Simulation summary

r2SCAN+rVV10 shifted to the HSE06 gap predicts that CaLiNa2Cl5 (space group Cmc21) has a threshold energy for direct absorption of 1 per micrometer of 6.53 eV, a computed absorption threshold measured from the band-gap energy of 0.09 eV, a threshold energy for direct absorption of 10 per micrometer of 7.19 eV, a coefficient of direct absorption for 589 nm light of 0.00 per μm and a photovoltaic efficiency limit of a 0.5 μm film from direct optical transitions of 0.0 %. r2SCAN shifted to the HSE06 gap predicts that Rb2BaC2O6 (space group R-3m) has a threshold energy for direct absorption of 1 per micrometer of 6.84 eV, a computed absorption threshold measured from the band-gap energy of 1.49 eV, a threshold energy for direct absorption of 10 per micrometer of 7.78 eV, a coefficient of direct absorption for 589 nm light of 0.00 per μm and a photovoltaic efficiency limit of a 0.5 μm film from direct optical transitions of 0.0 %. r2SCAN+rVV10 shifted to the HSE06 gap gives C19H13ClO2 (space group P21) a threshold energy for direct absorption of 1 per micrometer of 3.48 eV, a computed absorption threshold measured from the band-gap energy of 0.06 eV, a threshold energy for direct absorption of 10 per micrometer of 3.49 eV, a coefficient of direct absorption for 589 nm light of 0.00 per μm and a photovoltaic efficiency limit of a 0.5 μm film from direct optical transitions of 1.3 %. r2SCAN+U shifted to the HSE06 gap gives Sn2CeRbBr8 (space group P-1) a threshold energy for direct absorption of 1 per micrometer of 4.38 eV, a computed absorption threshold measured from the band-gap energy of 0.71 eV, a threshold energy for direct absorption of 10 per micrometer of 5.19 eV, a coefficient of direct absorption for 589 nm light of 0.00 per μm and a photovoltaic efficiency limit of a 0.5 μm film from direct optical transitions of 0.0 %. r2SCAN shifted to the HSE06 gap+SOC predicts that C8H26Br6O4S4Te (space group P-1) has a threshold energy for direct absorption of 1 per micrometer of 3.11 eV, a computed absorption threshold measured from the band-gap energy of 0.02 eV, a threshold energy for direct absorption of 10 per micrometer of 3.11 eV, a coefficient of direct absorption for 589 nm light of 0.00 per μm and a photovoltaic efficiency limit of a 0.5 μm film from direct optical transitions of 3.3 %. r2SCAN+U+rVV10 shifted to the HSE06 gap gives Fe2YCsCl8 (space group P-1) a threshold energy for direct absorption of 1 per micrometer of 3.97 eV, a computed absorption threshold measured from the band-gap energy of 0.29 eV, a threshold energy for direct absorption of 10 per micrometer of 5.03 eV, a coefficient of direct absorption for 589 nm light of 0.00 per μm and a photovoltaic efficiency limit of a 0.5 μm film from direct optical transitions of 0.1 %. r2SCAN shifted to the HSE06 gap gives lanthanum(III) fluoride (LaF3) (space group Pnma) a threshold energy for direct absorption of 1 per micrometer of 9.79 eV, a computed absorption threshold measured from the band-gap energy of 0.05 eV, a threshold energy for direct absorption of 10 per micrometer of 9.87 eV, a coefficient of direct absorption for 589 nm light of 0.00 per μm and a photovoltaic efficiency limit of a 0.5 μm film from direct optical transitions of 0.0 %. r2SCAN shifted to the HSE06 gap predicts that Y(TeO3)F (space group P21/m) has a threshold energy for direct absorption of 1 per micrometer of 4.62 eV, a computed absorption threshold measured from the band-gap energy of 0.08 eV, a threshold energy for direct absorption of 10 per micrometer of 5.47 eV, a coefficient of direct absorption for 589 nm light of 0.00 per μm and a photovoltaic efficiency limit of a 0.5 μm film from direct optical transitions of 0.0 %. r2SCAN shifted to the HSE06 gap+SOC predicts that UBa2Rb2O6 (space group C2/m) has a threshold energy for direct absorption of 1 per micrometer of 4.35 eV, a computed absorption threshold measured from the band-gap energy of 0.53 eV, a threshold energy for direct absorption of 10 per micrometer of 5.31 eV, a coefficient of direct absorption for 589 nm light of 0.00 per μm and a photovoltaic efficiency limit of a 0.5 μm film from direct optical transitions of 0.0 %. r2SCAN+U shifted to the HSE06 gap predicts that VZnF6 (space group C2/m) has a threshold energy for direct absorption of 1 per micrometer of 3.40 eV, a computed absorption threshold measured from the band-gap energy of 0.06 eV, a threshold energy for direct absorption of 10 per micrometer of 6.12 eV, a coefficient of direct absorption for 589 nm light of 0.00 per μm and a photovoltaic efficiency limit of a 0.5 μm film from direct optical transitions of 0.8 %. r2SCAN+rVV10 shifted to the HSE06 gap predicts that C15H10BrFO2S (space group P-1) has a threshold energy for direct absorption of 1 per micrometer of 3.51 eV, a computed absorption threshold measured from the band-gap energy of 0.06 eV, a threshold energy for direct absorption of 10 per micrometer of 3.56 eV, a coefficient of direct absorption for 589 nm light of 0.00 per μm and a photovoltaic efficiency limit of a 0.5 μm film from direct optical transitions of 1.2 %. r2SCAN+U shifted to the HSE06 gap predicts that SrCaMn(PO4)2 (space group P-1) has a threshold energy for direct absorption of 1 per micrometer of 6.45 eV, a computed absorption threshold measured from the band-gap energy of 0.92 eV, a threshold energy for direct absorption of 10 per micrometer of 7.33 eV, a coefficient of direct absorption for 589 nm light of 0.00 per μm and a photovoltaic efficiency limit of a 0.5 μm film from direct optical transitions of 0.0 %. r2SCAN+rVV10 shifted to the HSE06 gap predicts that C10H4Fe2O7S (space group P-1) has a threshold energy for direct absorption of 1 per micrometer of 3.67 eV, a computed absorption threshold measured from the band-gap energy of 0.00 eV, a threshold energy for direct absorption of 10 per micrometer of 3.68 eV, a coefficient of direct absorption for 589 nm light of 0.00 per μm and a photovoltaic efficiency limit of a 0.5 μm film from direct optical transitions of 0.6 %. r2SCAN+rVV10 shifted to the HSE06 gap predicts that zinc phosphinate (Zn(H2PO2)2) (space group Pmma) has a threshold energy for direct absorption of 1 per micrometer of 5.99 eV, a computed absorption threshold measured from the band-gap energy of 0.23 eV, a threshold energy for direct absorption of 10 per micrometer of 7.18 eV, a coefficient of direct absorption for 589 nm light of 0.00 per μm and a photovoltaic efficiency limit of a 0.5 μm film from direct optical transitions of 0.0 %. r2SCAN shifted to the HSE06 gap predicts that NpSr2Cs3O6 (space group C2/m) has a threshold energy for direct absorption of 1 per micrometer of 3.30 eV, a computed absorption threshold measured from the band-gap energy of 0.32 eV, a threshold energy for direct absorption of 10 per micrometer of 5.44 eV, a coefficient of direct absorption for 589 nm light of 0.00 per μm and a photovoltaic efficiency limit of a 0.5 μm film from direct optical transitions of 1.6 %. r2SCAN+rVV10 shifted to the HSE06 gap predicts that C2H6Br2S (space group P21/c) has a threshold energy for direct absorption of 1 per micrometer of 3.53 eV, a computed absorption threshold measured from the band-gap energy of 0.01 eV, a threshold energy for direct absorption of 10 per micrometer of 3.63 eV, a coefficient of direct absorption for 589 nm light of 0.00 per μm and a photovoltaic efficiency limit of a 0.5 μm film from direct optical transitions of 1.1 %. r2SCAN+rVV10 shifted to the HSE06 gap gives SnScRbI6 (space group P312) a threshold energy for direct absorption of 1 per micrometer of 2.97 eV, a computed absorption threshold measured from the band-gap energy of 0.06 eV, a threshold energy for direct absorption of 10 per micrometer of 2.97 eV, a coefficient of direct absorption for 589 nm light of 0.00 per μm and a photovoltaic efficiency limit of a 0.5 μm film from direct optical transitions of 4.0 %. r2SCAN+rVV10 shifted to the HSE06 gap gives AcSAt (space group R-3m) a threshold energy for direct absorption of 1 per micrometer of 4.14 eV, a computed absorption threshold measured from the band-gap energy of 0.53 eV, a threshold energy for direct absorption of 10 per micrometer of 4.29 eV, a coefficient of direct absorption for 589 nm light of 0.00 per μm and a photovoltaic efficiency limit of a 0.5 μm film from direct optical transitions of 0.0 %. r2SCAN shifted to the HSE06 gap gives Ce5Gd2O13 (space group R3m) a threshold energy for direct absorption of 1 per micrometer of 3.02 eV, a computed absorption threshold measured from the band-gap energy of 0.27 eV, a threshold energy for direct absorption of 10 per micrometer of 3.73 eV, a coefficient of direct absorption for 589 nm light of 0.00 per μm and a photovoltaic efficiency limit of a 0.5 μm film from direct optical transitions of 4.1 %. r2SCAN+rVV10 shifted to the HSE06 gap predicts that C18H14O (space group P21) has a threshold energy for direct absorption of 1 per micrometer of 3.54 eV, a computed absorption threshold measured from the band-gap energy of 0.23 eV, a threshold energy for direct absorption of 10 per micrometer of 3.54 eV, a coefficient of direct absorption for 589 nm light of 0.00 per μm and a photovoltaic efficiency limit of a 0.5 μm film from direct optical transitions of 1.0 %. r2SCAN+U+rVV10 shifted to the HSE06 gap gives VHg3Se2F6 (space group C2/m) a threshold energy for direct absorption of 1 per micrometer of 4.60 eV, a computed absorption threshold measured from the band-gap energy of 1.41 eV, a threshold energy for direct absorption of 10 per micrometer of 5.04 eV, a coefficient of direct absorption for 589 nm light of 0.00 per μm and a photovoltaic efficiency limit of a 0.5 μm film from direct optical transitions of 0.6 %. r2SCAN shifted to the HSE06 gap predicts that Rb2Sr(TeO3)2 (space group R-3m) has a threshold energy for direct absorption of 1 per micrometer of 4.87 eV, a computed absorption threshold measured from the band-gap energy of 0.05 eV, a threshold energy for direct absorption of 10 per micrometer of 4.93 eV, a coefficient of direct absorption for 589 nm light of 0.00 per μm and a photovoltaic efficiency limit of a 0.5 μm film from direct optical transitions of 0.0 %. r2SCAN shifted to the HSE06 gap gives PaGeO4F (space group C2/m) a threshold energy for direct absorption of 1 per micrometer of 4.95 eV, a computed absorption threshold measured from the band-gap energy of 0.12 eV, a threshold energy for direct absorption of 10 per micrometer of 5.20 eV, a coefficient of direct absorption for 589 nm light of 0.00 per μm and a photovoltaic efficiency limit of a 0.5 μm film from direct optical transitions of 0.0 %. r2SCAN+rVV10 shifted to the HSE06 gap gives C14H19CrNO2S2 (space group P-1) a threshold energy for direct absorption of 1 per micrometer of 3.55 eV, a computed absorption threshold measured from the band-gap energy of 0.05 eV, a threshold energy for direct absorption of 10 per micrometer of 4.00 eV, a coefficient of direct absorption for 589 nm light of 0.00 per μm and a photovoltaic efficiency limit of a 0.5 μm film from direct optical transitions of 0.7 %. r2SCAN+rVV10 shifted to the HSE06 gap predicts that SnTl2Rb2Cl6 (space group C2/m) has a threshold energy for direct absorption of 1 per micrometer of 3.69 eV, a computed absorption threshold measured from the band-gap energy of 0.12 eV, a threshold energy for direct absorption of 10 per micrometer of 4.01 eV, a coefficient of direct absorption for 589 nm light of 0.00 per μm and a photovoltaic efficiency limit of a 0.5 μm film from direct optical transitions of 0.6 %. r2SCAN shifted to the HSE06 gap predicts that Ta2W2O11 (space group C2) has a threshold energy for direct absorption of 1 per micrometer of 4.45 eV, a computed absorption threshold measured from the band-gap energy of 0.90 eV, a threshold energy for direct absorption of 10 per micrometer of 4.94 eV, a coefficient of direct absorption for 589 nm light of 0.00 per μm and a photovoltaic efficiency limit of a 0.5 μm film from direct optical transitions of 0.0 %. r2SCAN shifted to the HSE06 gap predicts that HgLaO2Br (space group P21/m) has a threshold energy for direct absorption of 1 per micrometer of 4.13 eV, a computed absorption threshold measured from the band-gap energy of 0.26 eV, a threshold energy for direct absorption of 10 per micrometer of 5.02 eV, a coefficient of direct absorption for 589 nm light of 0.00 per μm and a photovoltaic efficiency limit of a 0.5 μm film from direct optical transitions of 0.0 %. r2SCAN+rVV10 shifted to the HSE06 gap predicts that C10H18N2O7Zn (space group P-1) has a threshold energy for direct absorption of 1 per micrometer of 4.83 eV, a computed absorption threshold measured from the band-gap energy of 0.01 eV, a threshold energy for direct absorption of 10 per micrometer of 4.92 eV, a coefficient of direct absorption for 589 nm light of 0.00 per μm and a photovoltaic efficiency limit of a 0.5 μm film from direct optical transitions of 0.0 %. r2SCAN+rVV10 shifted to the HSE06 gap gives C7H8ClNO3S (space group Cc) a threshold energy for direct absorption of 1 per micrometer of 5.16 eV, a computed absorption threshold measured from the band-gap energy of 0.05 eV, a threshold energy for direct absorption of 10 per micrometer of 5.20 eV, a coefficient of direct absorption for 589 nm light of 0.00 per μm and a photovoltaic efficiency limit of a 0.5 μm film from direct optical transitions of 0.0 %. r2SCAN shifted to the HSE06 gap+SOC predicts that Cs2Pb2Ti2O7 (space group P-3m1) has a threshold energy for direct absorption of 1 per micrometer of 4.38 eV, a computed absorption threshold measured from the band-gap energy of 0.15 eV, a threshold energy for direct absorption of 10 per micrometer of 4.59 eV, a coefficient of direct absorption for 589 nm light of 0.00 per μm and a photovoltaic efficiency limit of a 0.5 μm film from direct optical transitions of 0.0 %. r2SCAN+rVV10 shifted to the HSE06 gap predicts that Ca2O2Cl2 (space group C2/m) has a threshold energy for direct absorption of 1 per micrometer of 5.30 eV, a computed absorption threshold measured from the band-gap energy of 0.27 eV, a threshold energy for direct absorption of 10 per micrometer of 8.09 eV, a coefficient of direct absorption for 589 nm light of 0.00 per μm and a photovoltaic efficiency limit of a 0.5 μm film from direct optical transitions of 0.0 %. r2SCAN+rVV10 shifted to the HSE06 gap predicts that C18H18Br2N2O2 (space group P-1) has a threshold energy for direct absorption of 1 per micrometer of 4.44 eV, a computed absorption threshold measured from the band-gap energy of 0.02 eV, a threshold energy for direct absorption of 10 per micrometer of 4.62 eV, a coefficient of direct absorption for 589 nm light of 0.00 per μm and a photovoltaic efficiency limit of a 0.5 μm film from direct optical transitions of 0.0 %.